DFT results

Crystal & Space group & System & Theory & Remark & Result \\
\hline
VWSiGe$_3$ & Amm2 & - & PBEsol & - & lowest optical phonon at the zone centre (negative if imaginary) 134.7 cm⁻¹; electron-phonon coupling constant λ 0.199; electrons' mean free path at 300 K 10.79 nm \\
Pb$_4$SSe$_2$Te & R3m & - & vdW-DF-C09 & doubtful & mean electron effective mass 0.13 electron masses \\
GeSb2Se4 & R-3m & at 1.5 GPa & r2SCAN & doubtful: the gap is so narrow that the bands may be crossed or inverted & calculated band gap 0.13 eV \\
Zn$_2$Pb$_2$S$_3$Te & P3m1 & - & HSE06 & - & mean electron effective mass 0.52 electron masses \\